Simulation summary

clean molybdenum (110) surface, tricarbonyl(trimethylenemethane)ruthenium adsorbed on a full inhibitor layer of bis(dimethylamino)dimethylsilane (bound by SiMe2(NMe2)2 → SiC6H17N2* + ½ H2; 2.0 per nm²), less one molecule per cell,, supercell area of 1.54 nm² by r2SCAN+rVV10 (remark: the adsorbed molecule has taken so much charge that it has all but reacted; the inhibitors move aside, over an unknown barrier) → d_min(Ru_molecule–Mo_surface) 2.61 Å